## VReSi4(100) slab in C2/m, 15.4 Å thick layer
PET-OMat-S (machine-learned potential) results
γ_surf: 2.2 J m⁻²

## Sb2Te3 in R-3m, sheet, 1 layer
LDA results
orientationally averaged effective hole mass (harmonic average): 0.194 m₀